Calculations on an O atom (bonded to 2 In and 1 Ga; 2.93 Å from the defect) at an O vacancy (charge 0; the missing O was bonded to 3 In and 1 Zn; nearest metals In at 1.3 Å, In at 2.1 Å, Zn at 2.2 Å, In at 2.9 Å and Ga at 3.0 Å) in amorphous InGaZnO4 with r²SCAN (remark: not checked against measurements; a learned potential made the glass; with the core hole its sign may differ) yield an initial-state O 1s binding-energy shift (relative to its element's mean in the defect-free film) of -0.15 eV and an initial-state O 1s binding-energy shift (relative to the same atom without the defect) of 0.26 eV.